Compound & System & Method & Remark & Result \\
\hline
HCN on Si-terminated tetragonal WSi₂(112) with 14.5 preadsorbed Si atoms/nm² & simulation cell of 1.24 nm² in the surface plane & r2SCAN+rVV10//rev-vdW-DF2 & the same calculation in rev-vdW-DF2 missed its lab check on clean surfaces; an adsorbed state may be short-lived; the search may have missed a lower arrangement of the layer & adsorption energy ΔE_ads (exothermic negative) -1.93 eV \\
O3 adsorbed on GaAs(110), with one OH on each top Ga and one H on each top As & coverage 0.74 per nm², intact & r2SCAN+rVV10 & not checked against measurements; the surface is metastable, as it has a lower form; at best metastable, as a reacted form is lower in r2SCAN+rVV10; a bond of the surface opens & adsorbate binding energy Eb (more negative = stronger binding) -1.92 eV \\
AsH3 adsorbed on α-cristobalite SiO2(101) with 4.9 F per nm² & coverage 0.61 per nm², intact & ωB97M-V//r2SCAN+rVV10 & not checked against measurements & adsorbate binding energy Eb (more negative = stronger binding) -0.25 eV \\
AlCl adsorbed on Al/Rh-terminated RhAl(110) precovered with 7.9 P per nm² & 1.01 nm² cell & rev-vdW-DF2 & this method missed its lab check on clean surfaces; the surface itself rearranges; the layer rearranges into a lower form than its reference; the search may have missed a lower arrangement of the layer & adsorption energy ΔE_ads (exothermic negative) -2.19 eV; coverage-induced change in adsorption energy from the clean surface (positive if weaker) 0.85 eV \\
Ni(Me-amd)2 adsorbed on Ni/Si-terminated NiSi(111) precovered with 2.6 H per nm² & 1.54 nm² cell, Me-amd: N,N'-dimethylacetamidinate & RPBE//rev-vdW-DF2 & the same calculation in rev-vdW-DF2 missed its lab check on clean surfaces & adsorption energy ΔE_ads (exothermic negative) -1.91 eV; coverage-induced change in adsorption energy from the clean surface (positive if weaker) 0.45 eV \\
SiCl₄ adsorbed at 8.1 CO nm⁻² precoverage on the Si-terminated tetragonal MoSi₂(112) surface & simulation cell of 1.24 nm² in the surface plane & optB88-vdW//rev-vdW-DF2 & the same calculation in rev-vdW-DF2 missed its lab check on clean surfaces; the surface itself rearranges; the layer rearranges into a lower form than its reference; an adsorbed state may be short-lived; the layer has a lower arrangement that the search missed; may include a further rebuilding of the surface & adsorption energy ΔE_ads (exothermic negative) -0.66 eV; coverage-induced change in adsorption energy from the clean surface (positive if weaker) -0.15 eV \\
SiH₃(NiPr₂)/GaN(0001) with OH and H₂O on the top-layer Ga atoms in a 3:1 ratio & undissociated, 0.95 molecules/nm² & HSE06-D3//r2SCAN+rVV10 & not checked against measurements; the slab has an unscreened polarization field; the surface is metastable, as it has a lower form & adsorbate binding energy Eb (more negative = stronger binding) -0.58 eV \\
Rh(acac)(CO)2 adsorbed on Rh(211) precovered with 4.5 Si per nm² & 1.78 nm² cell, acac: acetylacetonate & rev-vdW-DF2 & this method missed its lab check on clean surfaces & adsorption energy ΔE_ads (exothermic negative) -3.58 eV \\
MoO2(acac)2 adsorbed on Mo(110) precovered with 5.7 CH3 per nm² & 1.75 nm² cell, acac: acetylacetonate & rev-vdW-DF2 & this method missed its lab check on clean surfaces & adsorption energy ΔE_ads (exothermic negative) -3.87 eV \\
acetic acid adsorbed on fluorinated α-Al2O3(0001), with 5.1 terminal F and 5.1 bridging F per nm² & undissociated, 0.73 molecules/nm² & HSE06-D3//r2SCAN+rVV10 & not checked against measurements; a bond of the surface opens & adsorbate binding energy Eb (more negative = stronger binding) -1.80 eV \\
NH2 adsorbed on bare amorphous HfO2 & coverage 0.84 per nm², intact & ωB97M-V//r2SCAN+rVV10 & not checked against measurements; one small patch, and a learned potential made the glass & adsorbate binding energy Eb (more negative = stronger binding) -1.67 eV \\
Al(CH3CH(CH2)CH3)3 adsorbed on Al/Sc-terminated Al3Sc(111) precovered with 10.3 Sc per nm² & 2.03 nm² cell & optB88-vdW//rev-vdW-DF2 & the same calculation in rev-vdW-DF2 missed its lab check on clean surfaces; the surface itself rearranges & adsorption energy ΔE_ads (exothermic negative) -3.28 eV; coverage-induced change in adsorption energy from the clean surface (positive if weaker) -1.60 eV \\
AlCl₃ adsorbed on the Al-terminated RuAl(100) surface pre-covered by 16.7 O nm⁻² & simulation cell of 1.07 nm² in the surface plane & r2SCAN+rVV10//rev-vdW-DF2 & the same calculation in rev-vdW-DF2 missed its lab check on clean surfaces; the surface itself rearranges; the layer rearranges into a lower form than its reference; it may split as it lands; the layer has a lower arrangement that the search missed & adsorption energy ΔE_ads (exothermic negative) -3.42 eV \\
CO adsorbed on bare rutile GeO2(110) & coverage 0.93 per nm², intact & rev-vdW-DF2//r2SCAN+rVV10 & depends on the slab's thickness & adsorbate binding energy Eb (more negative = stronger binding) -0.49 eV \\
O2 adsorbed on Ru(0001) precovered with 2.9 PF3 per nm² & 1.02 nm² cell & RPBE//rev-vdW-DF2 & the same calculation in rev-vdW-DF2 missed its lab check on clean surfaces; an adsorbed state may be short-lived & adsorption energy ΔE_ads (exothermic negative) -1.39 eV \\
SiH₄ adsorbed on the Si-terminated NiSi₂(111) surface pre-covered by 7.8 Cl nm⁻² & simulation cell of 1.15 nm² in the surface plane & optB88-vdW//rev-vdW-DF2 & the same calculation in rev-vdW-DF2 missed its lab check on clean surfaces & adsorption energy ΔE_ads (exothermic negative) -0.21 eV; coverage-induced change in adsorption energy from the clean surface (positive if weaker) 0.05 eV \\
trisilylamine adsorbed on bare bixbyite In2O3(111) & undissociated, 0.56 molecules/nm² & r2SCAN+rVV10 & not checked against measurements; at best metastable, as a reacted form is lower in r2SCAN+rVV10 & adsorbate binding energy Eb (more negative = stronger binding) -1.42 eV \\
O₂* on CH₂CHCH₂-precovered Ir(211), 1.8 CH₂CHCH₂ nm⁻² & simulation cell of 1.09 nm² in the surface plane & rev-vdW-DF2 & this method missed its lab check on clean surfaces & adsorption energy ΔE_ads (exothermic negative) -2.60 eV \\
BF3 adsorbed on fluorinated monoclinic ZrO2(-111), with 18.0 F per nm² & coverage 0.75 per nm², intact & RPBE-D3//r2SCAN+rVV10 & not checked against measurements; the surface is metastable, as it has a lower form; a bond of the surface opens & adsorbate binding energy Eb (more negative = stronger binding) -0.03 eV \\
Co(CO)₃(NO) on the TiN(111) surface passivated by a complete layer of NH where the next N layer would be & undissociated, 1.08 molecules/nm² & vdW-DF2 & not checked against measurements; an idealized termination & adsorbate binding energy Eb (more negative = stronger binding) -0.52 eV \\
CO on the bare niobium (110) surface & undissociated, 0.81 molecules/nm² & vdW-DF2 & the same calculation in r2SCAN+rVV10 missed its lab check & adsorbate binding energy Eb (more negative = stronger binding) -1.95 eV \\
adsorbed cyclo[CH(CH₂CH₃)CH₂CH₂CH₂CH₂] on the Al-terminated Ni₂Al₃(10-11) surface & - & optB88-vdW//rev-vdW-DF2 & the same calculation in rev-vdW-DF2 missed its lab check & adsorption energy ΔE_ads (exothermic negative) -0.69 eV; formation energy relative to CH₄(g) and H₂(g) 3.96 eV \\
SiH₃(NiPr₂) adsorbed on hydroxylated wurtzite ZnO(0001) with 5.6 bridging OH per nm² & undissociated, 0.92 molecules/nm² & r2SCAN+rVV10 & not checked against measurements; the slab has an unscreened polarization field; at best metastable, as a reacted form is lower in r2SCAN+rVV10; a bond of the surface opens & adsorbate binding energy Eb (more negative = stronger binding) -1.49 eV \\
Si₂Cl₆ on CoSi(100) with mixed Co/Si termination and a Me-amd precoverage of 2.6 per nm² & 1.56 nm² cell, Me-amd: N,N'-dimethylacetamidinate & rev-vdW-DF2 & this method missed its lab check on clean surfaces & adsorption energy ΔE_ads (exothermic negative) -1.34 eV \\
H₂ adsorbed on Si-terminated PtSi(011) (axes b < a < c) with 6.3 Cl per nm² adsorbed beforehand & simulation cell of 1.58 nm² in the surface plane & rev-vdW-DF2 & this method missed its lab check on clean surfaces & adsorption energy ΔE_ads (exothermic negative) -0.05 eV \\
enol-form hfacH on a clean Ti(0001) surface & undissociated, 0.84 molecules/nm² & r2SCAN+rVV10 & this method missed its lab check; the slab's magnetism is unchecked; the slab's magnetism is probably much exaggerated; at best metastable, as a reacted form is lower in r2SCAN+rVV10 & adsorbate binding energy Eb (more negative = stronger binding) -5.54 eV \\
Zr(NMe2)4 adsorbed on fluorinated bixbyite Y2O3(111), with 3.1 bridging F per nm² & coverage 0.52 per nm², intact & rev-vdW-DF2//r2SCAN+rVV10 & not checked against measurements & adsorbate binding energy Eb (more negative = stronger binding) -2.19 eV \\
GaMe3 adsorbed on AlN(10-10), with one OH on each top Al and one H on each top N & undissociated, 1.08 molecules/nm² & RPBE-D3//r2SCAN+rVV10 & not checked against measurements; the surface is metastable, as it has a lower form & adsorbate binding energy Eb (more negative = stronger binding) -0.70 eV \\
Ni(iPr-amd)2 adsorbed on Al/Ni-terminated NiAl(110) precovered with 12.2 Al per nm² & 1.64 nm² cell, iPr-amd: N,N'-diisopropylacetamidinate & r2SCAN+rVV10//rev-vdW-DF2 & the same calculation in rev-vdW-DF2 missed its lab check on clean surfaces; the surface itself rearranges & adsorption energy ΔE_ads (exothermic negative) -3.44 eV \\
CH₄ on unterminated Si(111)-(2×2) adatom/rest-atom surface & undissociated, 0.65 molecules/nm² & rev-vdW-DF2//r2SCAN+rVV10 & the same calculation in r2SCAN+rVV10 missed its lab check & adsorbate binding energy Eb (more negative = stronger binding) -0.19 eV \\
CH₄ on the hydroxylated MgO(111) surface (bridging OH, 13.1 per nm²) & undissociated, 1.09 molecules/nm² & RPBE-D3//r2SCAN+rVV10 & not checked against measurements & adsorbate binding energy Eb (more negative = stronger binding) -0.18 eV \\
RuCp2 adsorbed on Ge(110), with one H on each top Ge atom & undissociated, 0.74 molecules/nm² & RPBE-D3//r2SCAN+rVV10 & not checked against measurements & adsorbate binding energy Eb (more negative = stronger binding) -0.42 eV \\